First-principles data

Within r2SCAN, Heusler FeCo2Ga ((001)-plane biaxial strain: +1.6%, cell clamped out of plane) is found to have a density of states within about 0.2 eV of the Fermi level of 0.472 states/eV per atom, a mean Fermi velocity of 4.353 10⁵ m/s, a spin polarisation near the Fermi level of -22.14 %, a largest spin moment on one atom of 2.944 μB, an energy relative to the unstrained cell of 7.427 meV/atom and a mean in-plane stress, positive in tension of 6.387 GPa.